HSE06 (relaxed in HSE06) gives N on O's site in amorphous In-Ga-Zn oxide (In:Ga:Zn = 3:1:1) (at an O site originally bonded to Zn at 1.92 Å, In at 2.06 Å, In at 2.08 Å) (remark: a learned potential made the glass; not checked against measurements, and a related check on crystals missed; the RPA puts such levels lower in energy; one site in one model) a transition level (+/-) below E_c of 0.68 eV.